First-principles data

When rhombohedral HfPd4Sn3 (#166) is calculated with GGA-PBEsol, the lowest optical phonon frequency at Γ (imaginary shown as negative) is 36.58 cm⁻¹, the reflectivity at 589 nm is 55.48 %, the index of refraction at 589 nm is 3.588, the extinction coefficient κ (λ = 589 nm) is 3.345 and the extinction coefficient κ (λ = 193 nm) is 2.331. We ran optPBE-vdW on tetragonal Rb2TeCl4Br2 (#139) and found that its computed bandgap is 2.32 eV. When tetragonal La8As4Sb3P (#139) (uniaxial strain ε = +4.5% along [001]) is calculated with r²SCAN, the energy relative to the unstrained structure is 23.07 meV/atom and the axial stress under uniaxial loading (tensile positive) is 4.801 GPa. We ran r²SCAN on monoclinic Pt2Co2GeSi3 (#6) (applied [001]–[010] shear of +3.6%) and found that its N(E) within ~0.2 eV of E_F is 0.204 states/eV per atom, its energy relative to the unstrained structure is 6.523 meV/atom and its shear stress σ_s is 4.252 GPa. We ran r2SCAN+rVV10 on monoclinic SnGeTe3 (#14) and found that its electron effective mass is 0.31 m₀. When hexagonal La6ZnCuAl6Si4 (#189) is calculated with r²SCAN, the V/N is 22.3 Å^3/atom. When tetragonal Fe2PtNiN (#123) (P = 10 GPa) is calculated with rVV10, the V/N is 11.1 Å^3/atom. We ran PBEsol+DMFT on monoclinic Hf4VCrN4 (#8) and found that its largest paramagnetic-state d-shell local moment at long times is 0.514 μB, its largest equal-time local magnetic moment of any d shell is 2.019 μB and its m*/m_band is 1.346. When trigonal Zr3TaAl2C2 (#164) is calculated with r²SCAN, the density is 6.684 g/cc, the ⟨d_NN⟩ is 2.439 Å, the unit-cell parameter a is 3.261 Å, the cell parameter along the c axis is 28.74 Å and the mean distance d_avg of the 3 nearest atoms from the Zr site is 2.279 Å. We ran GGA-PBEsol on Ba4BiI5 (Immm) and found that its directionally averaged hole effective mass (harmonic mean) is 0.503 m₀. We ran r²SCAN on tetragonal MnCo4Ni4 (#139) and found that its N(E) within ~0.2 eV of E_F is 0.914 states/eV per atom, its DOS spin polarization near E_F is -68.35 %, its polycrystalline shear modulus in the Voigt-Reuss-Hill approximation is 91.06 GPa, its polycrystalline Young's modulus (Hill) is 237.1 GPa, its elastic constant C11 is 350.7 GPa and its elastic constant C12 is 71.52 GPa. When tetragonal ZnO2 (#136) is calculated with DFT-LDA, the N(E) within ~0.2 eV of E_F is 0.930 states/eV per atom. When monoclinic CoPtNi6Si8 (#6) ((001) in-plane biaxial strain of -1%) is calculated with PET-OMat-S (machine-learned potential), the V/N is 12.4 Å^3/atom. We ran HSE06+D3(BJ) on rhombohedral Sr3Bi2Se4Te2 (#166) (with the lattice vectors of Sr3Bi2S4Te2) and found that its computed bandgap is 1.06 eV. We ran r²SCAN on Fe2Co2Sn (R-3m) and found that its polycrystalline longitudinal sound velocity is 5.371 km s⁻¹, its polycrystalline shear wave velocity is 2.911 km s⁻¹ and its elastic-constant Debye temperature T_D is 410.4 K. When monoclinic Sn7Ge5Pb2 (#8) is calculated with r²SCAN, the mean distance d_avg of the 4 nearest atoms from the Pb site is 2.799 Å.